DFT results

Task: estimate the DFT-HSE06 result for interstitial Co in rhombohedral BaTiO3 (R3m) (with the pure elements as reservoirs) (remark: a lower state may be missing; a hybrid suits this metal reservoir poorly; not checked against measurements).
Answer: formation energy with the Fermi level at midgap 1.44 eV, defect charge state q (E_F at midgap) 2 e, defect formation energy ΔH_D,q (q = +3, E_F = E_V) -4.55 eV, defect formation energy ΔH_D,q (q = +2, E_F = E_V) -2.72 eV, defect formation energy ΔH_D,q (q = +1, E_F = E_V) 0.42 eV and defect formation energy ΔH_D,q (q = -1, E_F = E_V) 7.64 eV

Task: estimate the PBEsol on r2SCAN+rVV10 geometries result for an unsupported 4-cation-layer slab model of the rutile (P42/mnm) TiO2 (110) surface (2×1 lateral cell, per face 1 × 3 O taken out and 1 × 2 N put in their place, per 38 Å² cell) (remark: not checked against measurements; these methods wrongly put other TiO2 phases below rutile).
Answer: ΔE vs. bulk rutile (P42/mnm) and free NH3, H2O, 0 K 708.7 meV per cation